First-principles data

* peroxide defect formed by hole self-trapping (charge state +2) in low-density a-InGaZnO4 (5.53 g/cm³), on atoms at most a few Å from an O site at the VB maximum, starting bond distances to Zn/Zn/In = 1.89/1.91/2.13 Å: HSE06 (relaxed in HSE06) (remark: a learned potential made the glass; not checked against measurements, and a related check on crystals missed; one site in one model) effective Hubbard correlation energy U of the defect -0.04 eV
* V_O centre in the near-interface region of the SiO2/4H-SiC(11-20) system, at a depth of 2.0 Å in amorphous SiO2 from interface 1, 2-fold coordinated by Si: HSE (remark: one site in one model; this method missed its lab check) effective correlation energy U (negative for negative-U behavior), charge state +1 -0.10 eV